Relaxed structures from a DFT study of these cases:
- Al on Ga's site with added H near the interface of amorphous Al2O3 on β-Ga2O3(-201)
- Al on Ga's site near the interface of amorphous Al2O3 on β-Ga2O3(-201)

They can include metastable forms and reference structures, such as a clean host or a free molecule. Learned potentials proposed many of the starting structures, and made any amorphous part.

A periodic cell (Al49Ga59HO162, net moment 1 μB), relaxed in r2SCAN:
271
Lattice="10.5862 0 0 0.3246 10.5813 0 0 0 25.3893" pbc="T T T"
Al 0.468 9.93 0.026
Ga 5.976 8.681 0.123
Ga 3.687 6.654 0.217
Ga 9.885 2.25 0.344
Ga 7.834 0.145 0.415
Ga 1.697 4.23 0.444
O 3.388 4.852 0.807
O 5.456 6.94 0.773
O 7.614 9.074 1.023
O 0.991 2.664 1.074
O 0.409 5.513 1.059
O 8.397 6.133 1.148
O 4.771 9.953 1.09
O 9.597 0.468 1.169
O 6.66 1.436 1.25
O 3.888 1.909 1.23
O 6.211 4.019 1.151
O 2.614 7.694 1.268
O 10.496 8.493 1.296
O 1.854 10.428 1.303
O 8.813 3.387 1.387
Ga 6.464 5.882 2.014
Ga 4.348 3.761 2.081
Ga 2.085 1.599 2.227
Ga 1.048 7.186 2.237
Ga 8.699 8.023 2.178
Ga 3.219 9.273 2.16
Ga 5.074 0.791 2.414
Ga 7.277 2.897 2.476
Ga 9.388 4.946 2.468
Ga 10.85 10.112 2.626
O 4.946 5.308 3.118
O 7.128 7.358 3.143
O 2.769 3.211 3.15
O 9.903 6.716 3.246
O 3.324 0.381 3.289
O 5.513 2.523 3.326
O 7.675 4.637 3.347
O 2.08 6.031 3.418
O 4.293 8.186 3.407
O 1.498 8.83 3.398
O 9.266 9.446 3.445
O 0.637 1.077 3.481
O 6.462 10.254 3.5
O 8.335 1.765 3.589
O 10.529 3.928 3.559
Ga 3.792 6.493 3.954
Ga 5.994 8.531 4.008
Ga 7.801 0.101 4.15
Ga 10.018 2.265 4.148
Ga 1.667 4.358 4.067
Ga 3.199 0.523 5.148
Ga 9.758 6.888 5.119
Ga 5.386 2.651 5.186
Ga 7.566 4.775 5.197
Ga 1.385 8.957 5.239
O 4.897 0.965 5.722
O 9.269 5.215 5.729
O 0.851 7.284 5.744
O 7.081 3.089 5.754
O 3.068 9.437 5.755
O 4.229 3.843 5.937
O 1.497 4.492 5.935
O 6.409 5.968 5.93
O 3.666 6.608 5.865
O 8.613 8.062 5.94
O 5.863 8.716 5.893
O 7.69 0.269 5.991
O 2.07 1.718 5.964
O 9.878 2.399 5.997
O 10.798 10.176 5.969
Ga 4.859 5.385 6.931
Ga 7.053 7.496 6.939
Ga 4.102 8.353 6.936
Ga 0.51 1.137 6.976
Ga 8.113 2.036 7.011
Ga 2.688 3.254 6.966
Ga 10.297 4.149 6.981
Ga 1.906 6.235 6.951
Ga 9.236 9.6 6.969
Ga 6.26 10.487 6.968
O 9.324 0.786 8
O 6.557 1.444 8.018
O 0.929 2.905 7.997
O 8.748 3.574 8.033
O 3.112 5.02 7.988
O 0.358 5.662 8.019
O 5.281 7.124 7.969
O 2.537 7.773 7.972
O 7.465 9.235 7.982
O 4.726 9.887 7.991
O 1.541 0.076 8.231
O 3.717 2.208 8.237
O 5.892 4.33 8.219
O 8.071 6.436 8.211
O 10.27 8.548 8.218
Ga 9.769 6.869 8.747
Ga 3.248 0.507 8.755
Ga 5.412 2.651 8.788
Ga 7.58 4.767 8.796
Ga 1.39 8.964 8.766
Ga 9.196 0.924 9.846
Ga 0.806 3.034 9.842
Ga 2.997 5.144 9.845
Ga 5.173 7.255 9.826
Ga 7.344 9.378 9.834
O 0.303 1.363 10.432
O 4.679 5.592 10.449
O 6.854 7.704 10.43
O 9.029 9.829 10.427
O 2.476 3.491 10.47
O 5.861 -0.001 10.618
O 3.124 0.634 10.632
O 9.655 7.013 10.633
O 4.008 8.419 10.646
O 1.258 9.079 10.64
O 8.047 2.122 10.654
O 5.296 2.789 10.669
O 10.268 4.223 10.702
O 7.49 4.906 10.679
O 1.847 6.304 10.718
Ga 1.361 0.261 11.607
Ga 6.486 1.529 11.645
Ga 0.229 5.813 11.608
Ga 10.079 8.757 11.644
Ga 4.647 9.977 11.615
Ga 3.557 2.407 11.654
Ga 8.668 3.662 11.661
Ga 5.701 4.535 11.709
Ga 7.877 6.649 11.688
Ga 2.468 7.86 11.681
O 2.007 1.804 12.642
O 10.717 10.282 12.646
O 4.735 1.188 12.723
O 6.926 3.315 12.75
O 4.087 3.992 12.685
O 6.334 6.07 12.723
O 8.538 8.173 12.674
O 2.878 9.598 12.676
O 9.144 5.43 12.77
O 0.685 7.53 12.78
O 5.676 8.92 12.848
O 7.511 0.455 12.855
O 9.712 2.595 12.867
O 3.457 6.783 12.995
O 1.304 4.772 13.084
Ga 9.214 0.896 13.346
Ga 0.831 2.925 13.407
Ga 7.369 9.351 13.416
Al 3.071 5.149 13.496
Ga 5.161 7.277 13.466
H 0.841 5.25 13.911
Al 2.796 9.748 14.439
Al 4.671 1.216 14.521
Al 6.88 3.39 14.543
Al 9.081 5.513 14.578
Al 0.559 7.693 14.579
O 4.45 10.162 14.947
O 6.293 1.772 15.012
O 0.218 5.939 15.001
O 1.297 0.263 15.144
O 8.539 3.893 15.082
O 9.091 0.992 15.189
O 0.752 2.934 15.232
O 5.661 4.547 15.218
O 2.885 5.03 15.227
O 2.159 8.251 15.157
O 8.009 6.696 15.327
O 5.325 7.384 15.32
O 7.266 9.498 15.262
O 3.529 2.312 15.367
O 9.984 8.758 15.405
Al 6.425 6.094 15.945
Al 1.863 1.717 16.027
Al 7.304 0.683 16.119
Al 4.081 3.893 16.107
Al 9.64 2.739 16.216
Al 5.559 9.065 16.166
Al 10.498 10.368 16.18
Al 8.453 8.316 16.442
Al 1.411 5.137 16.488
Al 2.339 8.322 16.97
O 5.645 0.133 17.064
O 0.114 1.389 17.127
O 7.981 2.267 17.061
O 10.504 4.196 17.181
O 8.727 10.205 17.235
O 1.491 6.783 17.309
O 6.747 8.079 17.341
O 3.947 9.056 17.258
O 2.685 4.183 17.436
O 6.932 5.252 17.402
O 1.036 9.469 17.449
O 2.605 1.04 17.558
O 5.111 3.503 17.667
O 9.316 7.189 17.696
Al 4.095 0.144 17.925
Al 6.986 3.4 18.098
Al 1.073 0.435 18.299
Al 8.217 5.942 18.368
Al 3.842 4.109 18.739
Al 0.33 7.418 18.693
Al 7.804 0.531 18.828
Al 10.232 4.102 18.92
O 8.48 4.25 18.974
Al 6.628 8.268 19.12
O 6.639 1.906 19.169
O 10.719 5.743 19.551
O 2.105 7.893 19.595
O 4.377 0.442 19.669
O 4.19 5.565 19.653
O 7.49 6.804 19.724
O 4.923 8.342 19.705
O 7.555 9.627 19.705
O 0.484 2.865 19.845
O 9.167 0.683 19.876
O 10.303 8.579 19.919
O 1.183 0.159 19.961
O 3.497 2.932 20.002
Al 3.613 7.175 20.113
Al 5.227 2.058 20.282
Al 1.95 3.063 20.824
Al 4.419 9.711 20.8
Al 10.541 1.266 20.91
Al 1.234 9.091 20.856
Al 9.064 9.599 20.875
O 5.823 3.717 20.956
Al 5.04 5.297 21.339
Al 0.337 5.817 21.305
Al 7.996 6.495 21.401
O 1.675 4.655 21.666
O 9.25 5.234 21.825
O 4.096 6.857 21.793
O 2.921 9.412 21.763
O 8.652 8.031 21.928
O 10.607 10.231 21.917
O 5.406 1.47 21.974
O 1.578 1.816 21.954
O 0.916 7.327 21.989
O 6.415 6.236 22.075
O 5.56 9.311 22.074
O 9.505 2.205 22.225
O 8.152 10.557 22.302
Al 6.171 0.064 22.745
Al 5.617 3.13 22.765
O 4.297 4.4 22.756
Al 5.49 7.641 22.829
Al 8.9 3.729 22.893
Al 9.264 0.645 23.218
Al 2.658 4.752 23.173
O 7.202 3.7 23.483
Al 3.109 9.405 23.559
Al 1.746 1.712 23.682
Al 0.988 7.366 23.729
Al 8.634 8.279 23.684
O 6.924 7.957 23.989
O 3.066 0.526 24.093
O 2.07 3.399 24.148
O 2.202 6.131 24.2
O 9.876 7.03 24.228
O 4.275 8.157 24.178
O 1.529 8.95 24.252
O 0.243 1.019 24.35
O 5.283 2.413 24.404
O 9.768 4.143 24.394
O 9.418 9.722 24.394
O 6.21 10.493 24.495
O 8.268 1.664 24.662
Al 4.5 0.965 25.145
Al 6.831 2.878 25.15
Al 9.593 5.648 25.291

A periodic cell (Al49Ga59HO162, net moment 1 μB), relaxed in r2SCAN:
271
Lattice="10.5862 0 0 0.3246 10.5813 0 0 0 25.3893" pbc="T T T"
Al 0.461 9.924 0.028
Ga 5.972 8.677 0.126
Ga 3.681 6.651 0.214
Ga 9.881 2.244 0.346
Ga 7.83 0.14 0.418
Ga 1.694 4.225 0.448
O 3.384 4.849 0.808
O 5.451 6.936 0.775
O 7.61 9.069 1.026
O 0.988 2.659 1.08
O 6.211 4.014 1.15
O 0.404 5.508 1.062
O 4.766 9.947 1.092
O 9.592 0.463 1.173
O 3.884 1.904 1.231
O 8.395 6.13 1.151
O 6.656 1.431 1.252
O 2.611 7.689 1.271
O 10.493 8.487 1.298
O 1.85 10.422 1.305
O 8.817 3.382 1.395
Ga 6.464 5.879 2.012
Ga 4.348 3.758 2.08
Ga 2.084 1.595 2.229
Ga 1.046 7.18 2.239
Ga 8.698 8.018 2.18
Ga 3.217 9.268 2.16
Ga 5.073 0.788 2.414
Ga 7.279 2.894 2.475
Ga 9.393 4.941 2.469
Ga 10.849 10.107 2.626
O 4.948 5.303 3.118
O 7.129 7.353 3.144
O 2.77 3.207 3.151
O 9.907 6.711 3.25
O 3.324 0.377 3.29
O 5.514 2.52 3.324
O 7.679 4.631 3.348
O 2.082 6.027 3.422
O 4.294 8.183 3.407
O 1.498 8.825 3.398
O 9.267 9.44 3.448
O 0.637 1.07 3.484
O 6.464 10.249 3.496
O 8.335 1.761 3.589
O 10.533 3.925 3.562
Ga 3.796 6.49 3.954
Ga 5.996 8.528 4.007
Ga 7.802 0.096 4.148
Ga 10.019 2.261 4.145
Ga 1.672 4.353 4.07
Ga 3.208 0.518 5.149
Ga 9.774 6.881 5.124
Ga 5.394 2.646 5.183
Ga 7.584 4.764 5.197
Ga 1.396 8.952 5.238
O 4.909 0.959 5.712
O 9.284 5.208 5.732
O 0.865 7.28 5.75
O 7.089 3.082 5.751
O 3.078 9.431 5.753
O 4.241 3.839 5.935
O 1.509 4.488 5.937
O 6.433 5.957 5.934
O 3.683 6.605 5.866
O 8.627 8.056 5.941
O 5.877 8.708 5.89
O 7.699 0.262 5.99
O 2.079 1.716 5.958
O 9.885 2.393 5.993
O 10.811 10.162 5.983
Ga 4.88 5.374 6.926
Ga 7.079 7.484 6.939
Ga 4.12 8.351 6.933
Ga 0.52 1.138 6.971
Ga 8.12 2.03 7.007
Ga 2.701 3.247 6.967
Ga 10.309 4.146 6.987
Ga 1.923 6.23 6.953
Ga 9.243 9.591 6.974
Ga 6.269 10.486 6.963
O 9.334 0.782 7.996
O 6.566 1.442 8.015
O 0.939 2.897 7.99
O 8.756 3.566 8.025
O 3.132 5.02 7.983
O 0.379 5.656 8.027
O 5.317 7.116 7.953
O 2.554 7.774 7.977
O 7.471 9.23 7.981
O 4.735 9.891 7.976
O 1.553 0.079 8.229
O 3.736 2.196 8.225
O 5.906 4.33 8.231
O 8.104 6.429 8.236
O 10.265 8.531 8.233
Ga 1.384 8.971 8.733
Ga 3.262 0.502 8.764
Ga 5.423 2.647 8.798
Ga 7.602 4.756 8.811
Ga 9.802 6.846 8.803
Ga 9.205 0.944 9.84
Ga 0.812 3.025 9.838
Ga 3.005 5.145 9.837
Ga 5.282 7.223 9.8
Ga 7.354 9.392 9.831
O 0.319 1.35 10.425
O 2.495 3.481 10.425
O 6.931 7.701 10.441
O 9.044 9.841 10.401
O 4.678 5.619 10.459
O 4.151 8.487 10.539
O 5.889 0.021 10.619
O 3.131 0.634 10.64
O 8.047 2.129 10.642
O 10.226 4.214 10.633
O 1.282 9.048 10.637
O 5.296 2.791 10.677
O 7.486 4.91 10.693
O 1.855 6.342 10.693
O 9.745 7.007 10.707
Ga 2.653 7.904 11.421
Ga 1.377 0.28 11.636
Ga 10.065 8.783 11.606
Ga 4.692 10.031 11.642
Ga 6.503 1.544 11.659
Ga 3.541 2.431 11.675
Ga 8.666 3.652 11.67
Ga 5.697 4.538 11.721
Ga 0.267 5.693 11.658
Ga 7.903 6.635 11.741
O 10.724 10.26 12.629
O 4.734 1.179 12.728
O 1.998 1.809 12.661
O 6.923 3.302 12.75
O 4.093 4.013 12.681
O 6.306 6.087 12.724
O 8.58 8.18 12.688
O 2.889 9.555 12.652
O 7.533 0.441 12.849
O 9.13 5.407 12.782
O 5.687 8.906 12.843
O 9.727 2.581 12.852
O 1.348 4.705 12.878
O 3.379 6.816 12.948
O 0.668 7.467 13.06
H 1.628 7.286 13.152
Ga 9.238 0.891 13.359
Ga 0.836 3.017 13.404
Al 2.968 5.133 13.443
Ga 7.381 9.341 13.43
Ga 5.113 7.277 13.474
Al 2.753 9.713 14.435
Al 4.648 1.196 14.531
Al 6.868 3.371 14.545
Al 9.097 5.484 14.603
Al 0.5 7.61 14.904
O 4.413 10.138 14.939
O 6.275 1.754 14.999
O 1.268 0.249 15.136
O 8.521 3.868 15.081
O 9.069 0.981 15.198
O 0.737 2.938 15.238
O 5.646 4.528 15.206
O 2.857 5.027 15.185
O 10.715 5.912 15.194
O 2.145 8.24 15.231
O 7.979 6.68 15.314
O 5.292 7.373 15.324
O 7.238 9.49 15.272
O 3.51 2.302 15.357
O 9.923 8.771 15.494
Al 6.403 6.066 15.915
Al 1.843 1.708 16.002
Al 7.274 0.689 16.131
Al 4.04 3.904 16.075
Al 9.619 2.738 16.226
Al 5.524 9.063 16.173
Al 10.459 10.379 16.22
Al 1.336 5.106 16.44
Al 8.391 8.319 16.473
O 5.609 0.151 17.047
O 0.081 1.384 17.135
O 7.945 2.273 17.057
Al 2.335 8.328 17.056
O 10.463 4.148 17.214
O 1.435 6.794 17.304
O 3.941 9.068 17.289
O 8.678 10.225 17.265
O 2.653 4.201 17.407
O 6.894 5.253 17.396
O 6.71 8.098 17.357
O 1.02 9.486 17.471
O 2.583 1.055 17.552
O 5.074 3.502 17.654
O 9.262 7.19 17.719
Al 4.075 0.166 17.926
Al 6.944 3.399 18.09
Al 1.058 0.455 18.305
Al 8.169 5.934 18.376
Al 3.801 4.114 18.716
Al 0.282 7.4 18.694
Al 7.773 0.534 18.847
Al 10.185 4.09 18.939
O 8.431 4.249 18.991
Al 6.601 8.269 19.135
O 6.605 1.906 19.169
O 10.687 5.735 19.56
O 2.099 7.903 19.569
O 4.351 0.445 19.673
O 4.161 5.561 19.652
O 7.452 6.8 19.735
O 4.902 8.339 19.721
O 7.527 9.626 19.724
O 9.139 0.682 19.893
O 0.451 2.861 19.864
O 10.287 8.576 19.922
O 1.162 0.167 19.966
O 3.468 2.938 19.991
Al 3.593 7.172 20.117
Al 5.197 2.064 20.284
Al 1.927 3.061 20.826
Al 1.218 9.095 20.848
Al 4.399 9.713 20.802
Al 10.519 1.265 20.917
Al 9.045 9.596 20.881
O 5.799 3.714 20.962
Al 5.015 5.291 21.339
Al 0.313 5.811 21.311
Al 7.971 6.487 21.407
O 1.652 4.651 21.672
O 9.228 5.228 21.833
O 4.072 6.851 21.798
O 2.9 9.407 21.762
O 8.637 8.022 21.929
O 10.591 10.226 21.921
O 5.387 1.467 21.974
O 1.568 1.813 21.959
O 0.906 7.322 21.983
O 6.391 6.228 22.084
O 5.533 9.31 22.085
O 9.49 2.2 22.235
O 8.136 10.547 22.315
Al 6.153 0.061 22.748
Al 5.6 3.127 22.766
O 4.278 4.395 22.76
Al 5.472 7.635 22.832
Al 8.885 3.724 22.899
Al 9.251 0.639 23.224
Al 2.639 4.747 23.175
O 7.187 3.692 23.485
Al 3.097 9.399 23.558
Al 1.736 1.708 23.684
Al 0.977 7.363 23.724
Al 8.621 8.277 23.683
O 6.911 7.954 23.989
O 3.055 0.519 24.095
O 2.058 3.394 24.153
O 2.186 6.126 24.204
O 9.866 7.027 24.227
O 4.259 8.147 24.182
O 1.519 8.944 24.252
O 0.234 1.015 24.355
O 5.269 2.407 24.406
O 9.756 4.139 24.397
O 9.409 9.716 24.399
O 6.199 10.489 24.499
O 8.261 1.66 24.668
Al 4.489 0.958 25.146
Al 6.819 2.869 25.148
Al 9.588 5.645 25.291

A periodic cell (Al49Ga59HO162, charge +1), relaxed in r2SCAN:
271
Lattice="10.5862 0 0 0.3246 10.5813 0 0 0 25.3893" pbc="T T T"
Al 0.46 9.928 0.027
Ga 5.972 8.677 0.127
Ga 3.679 6.655 0.212
Ga 9.882 2.25 0.347
Ga 7.83 0.139 0.421
Ga 1.692 4.23 0.442
O 3.379 4.854 0.824
O 5.448 6.94 0.789
O 7.605 9.073 1.042
O 0.987 2.668 1.093
O 0.399 5.511 1.075
O 4.765 9.946 1.105
O 9.593 0.464 1.181
O 3.882 1.906 1.24
O 6.211 4.015 1.159
O 8.393 6.132 1.164
O 6.655 1.429 1.267
O 2.614 7.686 1.286
O 10.491 8.486 1.311
O 1.851 10.424 1.315
O 8.825 3.38 1.416
Ga 6.464 5.88 2.016
Ga 4.346 3.758 2.084
Ga 2.084 1.597 2.23
Ga 1.045 7.178 2.24
Ga 8.697 8.018 2.183
Ga 3.218 9.27 2.161
Ga 5.076 0.788 2.413
Ga 7.279 2.894 2.477
Ga 9.395 4.94 2.472
Ga 10.849 10.107 2.627
O 4.949 5.303 3.132
O 2.775 3.204 3.171
O 7.13 7.353 3.159
O 3.325 0.379 3.298
O 5.514 2.522 3.333
O 9.906 6.71 3.262
O 7.68 4.632 3.358
O 2.078 6.03 3.439
O 4.291 8.187 3.424
O 1.496 8.826 3.406
O 0.638 1.068 3.495
O 9.269 9.439 3.462
O 6.46 10.255 3.514
O 8.331 1.765 3.606
O 10.53 3.93 3.581
Ga 3.794 6.492 3.95
Ga 5.995 8.531 4.006
Ga 7.802 0.097 4.148
Ga 10.018 2.261 4.143
Ga 1.671 4.353 4.071
Ga 3.209 0.518 5.149
Ga 9.776 6.88 5.127
Ga 5.395 2.647 5.185
Ga 7.585 4.763 5.2
Ga 1.397 8.953 5.239
O 4.906 0.963 5.723
O 9.282 5.212 5.744
O 7.086 3.086 5.762
O 0.864 7.284 5.761
O 3.076 9.435 5.764
O 4.245 3.837 5.948
O 1.512 4.488 5.943
O 6.437 5.955 5.947
O 3.685 6.605 5.87
O 5.879 8.706 5.895
O 7.701 0.26 5.994
O 2.083 1.713 5.969
O 9.888 2.393 5.997
O 8.631 8.053 5.952
O 10.814 10.16 5.995
Ga 4.881 5.375 6.93
Ga 7.08 7.484 6.943
Ga 4.122 8.35 6.931
Ga 0.52 1.138 6.974
Ga 8.122 2.029 7.005
Ga 2.702 3.247 6.971
Ga 10.312 4.145 6.986
Ga 1.925 6.23 6.952
Ga 9.243 9.592 6.976
Ga 6.27 10.485 6.961
O 9.334 0.784 7.998
O 6.568 1.442 8.016
O 0.939 2.898 7.993
O 8.758 3.566 8.026
O 3.132 5.024 7.988
O 0.381 5.656 8.029
O 5.317 7.118 7.957
O 2.555 7.774 7.979
O 7.471 9.23 7.983
O 4.737 9.89 7.977
O 1.555 0.077 8.231
O 3.738 2.196 8.227
O 5.909 4.329 8.234
O 8.107 6.428 8.239
O 10.268 8.53 8.235
Ga 1.385 8.971 8.729
Ga 3.264 0.502 8.76
Ga 5.426 2.645 8.795
Ga 7.604 4.756 8.807
Ga 9.804 6.846 8.8
Ga 9.205 0.946 9.842
Ga 0.812 3.027 9.841
Ga 3.007 5.146 9.841
Ga 5.281 7.225 9.802
Ga 7.354 9.393 9.832
O 0.321 1.349 10.414
O 2.497 3.481 10.414
O 4.68 5.618 10.449
O 6.933 7.7 10.43
O 9.046 9.839 10.389
O 4.148 8.485 10.534
O 5.888 0.022 10.609
O 3.132 0.63 10.631
O 8.046 2.131 10.632
O 10.228 4.219 10.624
O 1.284 9.045 10.628
O 5.298 2.79 10.669
O 7.489 4.91 10.684
O 1.858 6.346 10.687
O 9.751 7.009 10.698
Ga 2.652 7.906 11.427
Ga 1.378 0.282 11.631
Ga 10.065 8.784 11.599
Ga 4.694 10.031 11.641
Ga 6.504 1.545 11.659
Ga 3.543 2.431 11.67
Ga 8.668 3.653 11.669
Ga 5.699 4.537 11.717
Ga 0.267 5.697 11.66
Ga 7.902 6.636 11.737
O 1.997 1.814 12.643
O 2.888 9.554 12.643
O 10.723 10.262 12.612
O 4.735 1.178 12.717
O 6.925 3.302 12.74
O 4.093 4.015 12.664
O 6.303 6.091 12.705
O 8.578 8.182 12.671
O 7.541 0.435 12.831
O 9.734 2.576 12.834
O 9.13 5.409 12.769
O 5.694 8.902 12.827
O 1.352 4.702 12.863
O 3.383 6.816 12.936
O 0.671 7.464 13.048
H 1.629 7.281 13.155
Ga 9.241 0.89 13.359
Ga 0.838 3.017 13.403
Al 2.97 5.133 13.438
Ga 7.383 9.342 13.431
Ga 5.115 7.279 13.472
Al 2.754 9.713 14.433
Al 4.649 1.194 14.529
Al 6.87 3.371 14.544
Al 9.098 5.486 14.599
Al 0.501 7.61 14.908
O 4.417 10.133 14.922
O 6.278 1.751 14.981
O 1.27 0.255 15.119
O 8.527 3.866 15.062
O 9.07 0.979 15.189
O 0.738 2.94 15.23
O 5.648 4.53 15.193
O 2.859 5.027 15.176
O 10.718 5.909 15.18
O 2.146 8.24 15.224
O 3.509 2.303 15.345
O 7.977 6.682 15.299
O 5.294 7.373 15.314
O 7.238 9.49 15.265
O 9.92 8.773 15.486
Al 6.405 6.067 15.912
Al 1.842 1.708 15.998
Al 7.269 0.694 16.131
Al 4.041 3.904 16.073
Al 9.618 2.742 16.223
Al 5.522 9.065 16.171
Al 10.454 10.38 16.221
Al 1.335 5.107 16.438
Al 8.391 8.32 16.474
O 5.604 0.156 17.034
O 7.939 2.282 17.038
O 0.081 1.387 17.126
Al 2.334 8.33 17.058
O 10.462 4.149 17.208
O 1.427 6.798 17.293
O 3.941 9.071 17.281
O 8.675 10.229 17.262
O 2.654 4.203 17.4
O 6.899 5.253 17.389
O 6.707 8.099 17.351
O 2.583 1.057 17.546
O 1.02 9.492 17.462
O 5.074 3.505 17.646
O 9.26 7.189 17.714
Al 4.075 0.168 17.925
Al 6.944 3.399 18.085
Al 1.058 0.46 18.302
Al 8.171 5.931 18.375
Al 3.801 4.114 18.712
Al 0.279 7.397 18.694
Al 7.769 0.526 18.854
Al 10.185 4.086 18.936
O 8.431 4.244 18.987
Al 6.598 8.263 19.134
O 6.604 1.903 19.161
O 10.683 5.733 19.557
O 2.099 7.902 19.559
O 4.353 0.443 19.672
O 4.16 5.559 19.652
O 7.451 6.795 19.733
O 4.901 8.337 19.721
O 7.524 9.62 19.726
O 9.134 0.678 19.898
O 0.45 2.857 19.861
O 10.286 8.573 19.921
O 1.159 0.166 19.963
O 3.469 2.935 19.986
Al 3.59 7.169 20.117
Al 5.199 2.062 20.284
Al 1.928 3.058 20.822
Al 1.218 9.095 20.844
Al 4.398 9.711 20.802
Al 10.518 1.263 20.918
Al 9.045 9.59 20.883
O 5.8 3.711 20.963
Al 5.014 5.289 21.338
Al 0.312 5.808 21.309
Al 7.97 6.482 21.406
O 1.651 4.648 21.67
O 9.228 5.225 21.838
O 4.069 6.848 21.8
O 2.897 9.405 21.761
O 8.636 8.018 21.929
O 10.59 10.224 21.925
O 5.388 1.465 21.977
O 1.567 1.812 21.958
O 0.908 7.317 21.984
O 6.39 6.227 22.085
O 5.525 9.309 22.093
O 9.489 2.198 22.242
O 8.134 10.538 22.325
Al 6.149 0.059 22.752
Al 5.599 3.126 22.765
O 4.277 4.394 22.762
Al 5.47 7.631 22.832
Al 8.885 3.724 22.903
Al 9.251 0.637 23.224
Al 2.638 4.747 23.172
O 7.186 3.692 23.49
Al 3.096 9.396 23.556
Al 1.734 1.707 23.682
Al 0.975 7.362 23.724
Al 8.619 8.28 23.68
O 6.91 7.954 23.995
O 3.051 0.516 24.1
O 2.056 3.394 24.155
O 2.182 6.12 24.214
O 9.864 7.03 24.234
O 4.256 8.14 24.191
O 1.519 8.941 24.26
O 0.234 1.017 24.363
O 5.265 2.409 24.411
O 9.751 4.136 24.412
O 9.406 9.717 24.409
O 6.196 10.489 24.508
O 8.257 1.664 24.681
Al 4.484 0.961 25.145
Al 6.815 2.871 25.145
Al 9.584 5.65 25.296
